When the reaction Ru(tmm)(CO)3 → Ru(tmm)(CO)2* + CO (Ru(tmm)(CO)3 = tricarbonyl(trimethylenemethane)ruthenium) at a full inhibitor layer of 3-hexyne (bound by hexyne → C6H10*; 0.6 per nm²) on disordered RuO2 layer on Ru(0001), with 3.8 OH per nm² (a model of ruthenium's native oxide) (1.57 nm² cell) is calculated with rev-vdW-DF2//r2SCAN+rVV10 (remark: not checked against measurements; a spectator ligand has slipped on or left its metal; from a constrained structure, not a true saddle; its electronic state is in doubt; one patch of a glass that a learned potential made; the true top may be higher), the transition-state energy relative to the separated reactants is 0.78 eV and the increase in TS energy caused by the inhibitor, relative to the uninhibited surface, each at its best site is 0.19 eV.
We ran transition-state theory on HSE06-D3(BJ)//r2SCAN+rVV10 on tris(methylcyclopentadienyl)yttrium adsorbed on a full inhibitor layer of butanethiol (bound by BuSH + OH* → C4H9S* + H2O; 3.3 per nm²), less one molecule per cell, on amorphous HfO₂ with 6.7 OH/nm² (1.19 nm² cell, gas at 10 Pa) (remark: not checked against measurements; one patch of a glass that a learned potential made; with estimated vibrations) and found that its log10 of the fractional coverage of physisorbed or chemisorbed intact molecules in equilibrium with the gas at 250 °C, not counting reactions is -1.9.
When the reaction HfCp(NMe2)3 → Hf(C5H5)(NMe2)2* + NMe2* (HfCp(NMe2)3 = (cyclopentadienyl)tris(dimethylamido)hafnium) at a full inhibitor layer of butyl(dimethylamino)dimethylsilane (bound by SiMe2(nBu)(NMe2) → SiC8H20N* + ½ H2; 1.9 per nm²) on bare Ru(0001) (1.57 nm² cell) is calculated with optB88-vdW//r2SCAN+rVV10 (remark: not checked against measurements; the inhibitors move aside, over an unknown barrier), the transition-state energy relative to the separated reactants is 1.64 eV, the activation barrier from the adsorbed state is 2.67 eV and the increase in TS energy caused by the inhibitor, relative to the uninhibited surface, each at its best site is 3.35 eV.
When the reaction Si-H* + Ru(tmm)(CO)3 → Si-Ru(CO)3(tmm·H)* (Ru(tmm)(CO)3 = tricarbonyl(trimethylenemethane)ruthenium) at a full inhibitor layer of (dimethylamino)trimethylsilane (bound by SiMe3(NMe2) + H* → SiC3H9* + C2H7N; 3.4 per nm²), less one molecule per cell, on Si(100)-2×1 fully covered by H–Si–Si–OH dimers with the same orientation along the row (1.18 nm² cell) is calculated with rev-vdW-DF2//r2SCAN+rVV10 (remark: not checked against measurements), the reaction energy with the products still adsorbed, referenced to the separated reactants is 1.03 eV.
When tetrakis(dimethylamido)hafnium adsorbed on a full inhibitor layer of pyridine (bound by pyridine → C5H4N* + ½ H2; 4.2 per nm²), less one molecule per cell, on pristine Pt(111) (1.67 nm² cell) is calculated with r2SCAN+rVV10 (remark: not checked against measurements), the energy of molecular adsorption, with negative values meaning bound is -0.98 eV.
We ran transition-state theory on optB88-vdW//r2SCAN+rVV10 on the reaction NiCp2 → Ni(C5H5)* + C5H5* (NiCp2 = bis(cyclopentadienyl)nickel) at a full inhibitor layer of butanethiol (bound by BuSH → C4H9S* + ½ H2; 5.6 per nm²) on clean TiN (100) facet (1.78 nm² cell, gas at 10 Pa) (remark: not checked against measurements; from a constrained structure, not a true saddle; the inhibitors move aside, over an unknown barrier; the reference layer relaxed to a lower form; with estimated vibrations) and found that its log10(k/s⁻¹) from the adsorbed state at 250 °C is -51.4.
We ran transition-state theory on rev-vdW-DF2//r2SCAN+rVV10 on the reaction HfCp2Cl2 → Hf(C5H5)2Cl* + Cl* (HfCp2Cl2 = dichlorobis(cyclopentadienyl)hafnium) at a full inhibitor layer of butanethiol (bound by BuSH → C4H9S* + ½ H2; 6.1 per nm²), less one molecule per cell, on bare W(110) (1.48 nm² cell, gas at 10 Pa) (remark: not checked against measurements; from a constrained structure, not a true saddle; its electronic state is in doubt; the reference layer relaxed to a lower form; with estimated vibrations) and found that its kB T² d ln k/dT for the reaction from the adsorbed state at 250 °C is 1.54 eV, its log10(k/s⁻¹) from the adsorbed state at 250 °C is -2.9 and its lg(rf / s⁻¹) per site, reverse reaction excluded, T = 250 °C is -12.1.
When the reaction [O]* + Mo(cht)(CO)3 → [O]Mo(cht)(CO)2* + CO (Mo(cht)(CO)3 = tricarbonyl(cycloheptatriene)molybdenum) at a full inhibitor layer of acetic acid (bound by AcOH → C2H3O* + O* + ½ H2; 3.9 per nm²) on pristine Mo(110) (1.54 nm² cell, gas at 10 Pa) is calculated with transition-state theory on rev-vdW-DF2//r2SCAN+rVV10 (remark: not checked against measurements; a spectator ligand has slipped on or left its metal; from a constrained structure, not a true saddle; with estimated vibrations), the log10(k_rev/s⁻¹) at 250 °C is 8.8.
We ran transition-state theory on HSE06-D3(BJ)//r2SCAN+rVV10 on the reaction O-H* + MoO2Cl2 → O-MoOCl2(OH)* on Si₀.₅Ge₀.₅(100) with OH on the Si end and H on the Ge end of each dimer, placed on alternate sides of the row (1.22 nm² cell, gas at 10 Pa) (remark: r2SCAN+rVV10 missed its lab check on sticking probabilities; a lower, reacted state exists; its electronic state is in doubt; one random arrangement of the alloy; with estimated vibrations) and found that its log10(k/s⁻¹) from the adsorbed state at 250 °C is 2.3.
When bis(hexafluoroacetylacetonato)copper adsorbed on a full inhibitor layer of (dimethylamino)trimethylsilane (bound by SiMe3(NMe2) + H* → SiC3H9* + C2H7N; 0.7 per nm²) on methylated a-SiO₂ slab modeling SiOCH, bearing 2.8 Si-CH₃ groups and 1.4 OH groups per nm² (1.45 nm² cell) is calculated with ωB97M-V//r2SCAN+rVV10 (remark: not checked against measurements; crowded by its periodic images; one patch of a glass that a learned potential made; the slab may have a lower form), the energy of molecular adsorption, with negative values meaning bound is -1.08 eV.
We ran transition-state theory on optB88-vdW//r2SCAN+rVV10 on dicarbonyl(cyclopentadienyl)cobalt adsorbed on a full inhibitor layer of butanethiol (bound by BuSH → C4H9S* + ½ H2; 6.1 per nm²), less one molecule per cell, on pristine Cu(111) (1.48 nm² cell) (remark: not checked against measurements; with estimated vibrations) and found that its log10 k_des (k_des in s⁻¹) for desorption of the intact molecule at 150 °C is 10.8, its log10 k_des (k_des in s⁻¹) for desorption of the intact molecule at 250 °C is 12.0 and its log10 k_des (k_des in s⁻¹) for desorption of the intact molecule at 350 °C is 12.8.
We ran transition-state theory on ωB97M-V//r2SCAN+rVV10 on MoO2Cl2 adsorbed on a full inhibitor layer of ethanol (bound by EtOH + OH* → C2H5O* + H2O; 3.4 per nm²) on Mo native oxide, modeled as a-MoO₃ with 4.1 OH/nm² (1.46 nm² cell) (remark: not checked against measurements; one patch of a glass that a learned potential made; with estimated vibrations) and found that its molecular desorption activation energy from the local Arrhenius slope at 400 °C is 0.71 eV, its log10 k_des (k_des in s⁻¹) for desorption of the intact molecule at 250 °C is 11.2 and its log10 k_des (k_des in s⁻¹) for desorption of the intact molecule at 400 °C is 12.8.